First-principles data

- CsTe2O6 (Fd-3m, cubic), neutral nitrogen in an interstitial position, supercell size: 36 atoms, reference: pure elements: rMS-RPBEl (remark: doubtful: it includes the strain energy of another functional's geometry) formation energy 3.59 eV
- In4Ga2As3Sb3 (P1, triclinic), neutral indium-site vacancy (site 3 of 4), supercell size: 36 atoms, reference: pure elements: LDA (remark: doubtful: it includes the strain energy of another functional's geometry) formation energy 3.14 eV
- MgMnTeO6 (P312, trigonal), neutral tellurium self-interstitial, supercell size: 27 atoms, reference: pure elements: optB88-vdW (remark: not the ground state; doubtful: it includes the strain energy of another functional's geometry) formation energy 3.90 eV
- CaF2 (calcium difluoride) (P-62m, hexagonal), neutral fluorine-site vacancy (11-fold site), supercell size: 54 atoms, chemical potential limit: Ca-rich: r2SCAN formation energy 0.66 eV
- Zr4C3P (P63/mmc, hexagonal), neutral carbon-site vacancy (site 1 of 2), supercell size: 48 atoms, reference: pure elements: PET-OMAD-S (machine-learned potential) formation energy 1.46 eV
- Zr4O (Pm-3m), neutral O vacancy, 40-atom cell, O-rich: r2SCAN formation energy 6.48 eV
- Pt2GeSi (Pmc21, orthorhombic), neutral germanium-site vacancy (site 1 of 2), supercell size: 32 atoms, reference: pure elements: HSE06 (remark: doubtful: it includes the strain energy of another functional's geometry) formation energy 1.11 eV
- Ba2Ag3Al4Sn (P-4m2), neutral Ag-on-Al antisite (site 2 of 3), 30-atom cell, from the pure elements: r2SCAN+SOC (remark: doubtful: it includes the strain energy of another functional's geometry) formation energy 0.21 eV